Task: estimate the transition-state theory on HSE06-D3(BJ)//r2SCAN+rVV10 result for the reaction [C4H10O2Si]H* + HfCp(NMe2)3 → [C4H10O2Si]Hf(C5H5)(NMe2)2* + HNMe2 (HfCp(NMe2)3 = (cyclopentadienyl)tris(dimethylamido)hafnium) at a full inhibitor layer of butyltrihydroxysilane (bound by Si(nBu)(OH)3 + H* → SiC4H11O2* + H2O; 2.8 per nm²), less one molecule per cell, on a-SiO2 slab with 4.1 surface OH per nm² (1.45 nm² slab cell, gas phase at 10 Pa) (remark: not checked against measurements; one patch of a glass that a learned potential made; the slab has a lower form; with estimated vibrations).
Answer: log10 of the net rate per site in s⁻¹ at 150 °C, ignoring competing reactions 4.1, log10 of the net rate per site in s⁻¹ at 250 °C, ignoring competing reactions 4.1 and log10 of the net rate per site in s⁻¹ at 350 °C, ignoring competing reactions 4.0